First-principles data

formula  symmetry  functional  remark  magnetic moment [μ_B/atom]  experimental value
orthorhombic magnesium tin nitride  -  HSE06  -  0.00  -
Nb7Mo  P-6m2  r²SCAN  -  0.00  -
DyMn2Si2  I4/mmm  r²SCAN  4f moments left out  0.00  saturation moment per atom 1.31 μB (ThCr2Si2 type, powder, 4.2 K, at 20 kOe, Faraday method)
V2SiO5  Fddd  r2SCAN+U  -  0.00  -
Ca5Ni3  I4/mcm  r²SCAN  -  0.00  -
Bi2OS2  P4/nmm  r2SCAN+D4  -  0.00  -
Mg7ZnSc16O32  P-43m  r2SCAN0  -  0.00  -
Ti47In16Sn  Cm  r²SCAN  the magnetic order is undecided  0.03  -
Y16Bi15MnO48  P1  r²SCAN  the magnetic order is undecided  0.05  -
GaTiTaO6  P42nm  r2SCAN+rVV10  -  0.00  -
Na24Er7LuBr48  P-1  r2SCAN+rVV10  4f moments left out  0.00  -
K3Ca2SbO6  C2/m  r2SCAN+rVV10  -  0.00  -
LiCaN  Pnma  r²SCAN  -  0.00  -
K5Na3Ta3Nb5O24  P1  r²SCAN  -  0.00  -
SbO(PO4)  C2/c  PBEsol  -  0.00  -
Sr3Lu4O9  R3  r²SCAN  -  0.00  -
PaGe3  Pm-3m  r2SCAN+rVV10  -  0.00  -
Sc4In3Al  P4/mmm  r²SCAN  the magnetic order is undecided  0.00  -
TiNb3O6  R-3  HSE06  -  0.00  -
Ho2Ir2Si  Immm  r²SCAN  4f moments left out  0.00  -
Zn3InGaO6  R3m  HSE06  -  0.00  -
TlAgSe  Pnma  r2SCAN+rVV10  -  0.00  -
Sn8WO12(SO4)7  C2  r2SCANh  -  0.00  -
TbBiCl6  Amm2  r2SCAN+rVV10  4f moments left out  0.00  -